formula; symmetry; theory; result
BrClO6Tl2; R3m, rhombohedral; GGA-PBEsol; static dielectric constant 18.4
Hf3S4Te4Zr; Pm, monoclinic; r2SCAN+D3(BJ); cell volume per atom 26.7 Å3/atom